Computed values

MnCoPdNi (Pmm2), +1% biaxial strain in the (010) plane by WC → mean density of states in a window of roughly ±0.2 eV centred on E$_F$ 0.851 states/eV per atom, mean Fermi velocity ⟨v$_F$⟩ 2.620 10⁵ m/s, spin polarisation near the Fermi level -41.32 %, maximum local spin moment 3.269 μ_B
TaC (F-43m) by r²SCAN → mean density of states in a window of roughly ±0.2 eV centred on E$_F$ 0.320 states/eV per atom, mean Fermi velocity ⟨v$_F$⟩ 7.589 10⁵ m/s, VRH shear modulus G 91.81 GPa, Young's modulus E in the Hill approximation 244.0 GPa, second-order elastic constant C$_{11}$ 349.7 GPa, second-order elastic constant C$_{12}$ 181.1 GPa; vs experiment: TaC (B1, Fm-3m): shear modulus 220 GPa (300 K); TaC (Fm-3m): Young's modulus 560 GPa